{"compound": "thermal ALD of Ru films on a Ru(0001) substrate by alternating pulses of Ru(η4-C4H6)(η6-C6H5Et) and HCHO", "system": "doses: 10 Pa for 2 s then 100 Pa for 10 s, with 5 s purges, PhEt: ethylbenzene", "method": "a mean-field microkinetic model on RPBE//rev-vdW-DF2 (worse than guessing on published processes)", "remark": "this model missed its lab check; the precursor already loosens a ligand as it lands; the model has no sink for the precursor's carbon, so any that stays limits growth; no growth of Ru, with solid C favoured; that may be false, as this functional puts deposition too far uphill", "net Ru deposition per ALD cycle at 100 °C [atoms/nm²]": 0.00, "net Ru deposition per ALD cycle at 200 °C [atoms/nm²]": 0.00, "net Ru deposition per ALD cycle at 300 °C [atoms/nm²]": 0.00, "net Ru deposition per ALD cycle at 400 °C [atoms/nm²]": 0.00}
{"compound": "thermal ALD of RuSi on Ru/Si-terminated CsCl-type RuSi(110) from Ru(Me-amd)2(CO)2, then SiHCl3, then H2", "system": "doses: 10 Pa for 2 s then 100 Pa for 10 s then 100 Pa for 10 s, with 5 s purges, Me-amd: N,N'-dimethylacetamidinate", "method": "a mean-field microkinetic model on RPBE//rev-vdW-DF2 (worse than guessing on published processes)", "remark": "this model missed its lab check; growth from the precursor alone may be false; the model has no sink for the precursor's carbon, so any that stays limits growth; some by-products' volatility is assumed; saturation is unsure, as dense layers rebuild the surface; no growth of RuSi; that may be false, as this functional puts deposition too far uphill; not yet steady", "net Ru deposition per ALD cycle at 400 °C [atoms/nm²]": 0.00, "net Si deposition per ALD cycle at 400 °C [atoms/nm²]": -0.10}